Computed values

1. Ge7Si5 in P3m1, B substituting for Si (site 2 of 5), 1 in 15: PET-OMat-S (machine-learned potential) substitution energy 0.83 eV
2. Sr3Sn2O7 in Cmcm, Sb substituting for Sn, 1 in 4: DFT (LDA) (remark: doubtful: it includes the strain energy of another functional's geometry) substitution energy 1.52 eV
3. ordered In0.75Ga0.25P in Amm2, no. 38, cadmium dopant on an indium site (site 2 of 2), 1 in 12: DFT-r2SCAN (remark: doubtful: it includes the strain energy of another functional's geometry) substitution energy 1.23 eV
4. ordered Ba0.5Ca0.5TiO3 in Amm2, no. 38, strontium dopant on a barium site, 1 in 4: DFT-r2SCAN substitution energy -0.22 eV
5. SnPtS4 in P-3m1, no. 164, arsenic dopant on a sulfur site (next to 3 Pt), 1 in 16: r²SCAN+D3(BJ) substitution energy 1.01 eV
6. ZrCuSi2 in P4/nmm, no. 129, germanium dopant on a silicon site (8-fold site), 1 in 16: DFT-PBE (remark: doubtful: it includes the strain energy of another functional's geometry) substitution energy 0.07 eV
7. Si9C in R3m, no. 160, boron dopant on a carbon site, 1 in 4: DFT-PBEsol substitution energy -1.02 eV
8. LaN3O6 in R3m, no. 160, strontium dopant on a lanthanum site, 1 in 5: MACE-MPA-0 (machine-learned potential) (remark: doubtful: it relaxed to a cell whose proportions differ from the given one's by over 8%) substitution energy 1.35 eV
9. ordered Cd0.5Hg0.5Se0.5Te0.5 in R3m, no. 160, antimony dopant on a selenium site, 1 in 7: SevenNet-0 (machine-learned potential) substitution energy 0.57 eV
10. magnesium metasilicate in Imm2, no. 44, germanium dopant on a silicon site (site 1 of 2), 1 in 6: DFT-PBEsol (remark: doubtful: it includes the strain energy of another functional's geometry) substitution energy 3.23 eV
11. ordered Si0.25Ge0.75 in P-4m2, no. 115, arsenic dopant on a silicon site, 1 in 8: MACE-MPA-0 (machine-learned potential) substitution energy 0.05 eV
12. TiPt3SSe7 in Pm, P substituting for Se (site 2 of 7), 1 in 14: DFT-PBE (remark: doubtful: it includes the strain energy of another functional's geometry) substitution energy 0.56 eV
13. ordered MoS0.25Se1.75 in P3m1, no. 156, arsenic dopant on a selenium site (site 7 of 7), 1 in 21: PBE+D3(BJ) substitution energy 1.49 eV
14. Cd5STe4 in Cm, Al substituting for Cd (site 4 of 5), 1 in 15: PET-OMat-S (machine-learned potential) substitution energy 0.30 eV
15. Ir2NbVO8 in Pmmm, no. 47, fluorine dopant on an oxygen site (next to 1 Ir and 2 Nb), 1 in 16: DFT-r2SCAN (remark: doubtful: it includes the strain energy of another functional's geometry) substitution energy 0.17 eV
16. ordered Ga0.6Al0.4As0.8Sb0.2 in Cm, no. 8, silicon dopant on a gallium site (site 3 of 3), 1 in 9: DFT-r2SCAN (remark: doubtful: it includes the strain energy of another functional's geometry) substitution energy 1.53 eV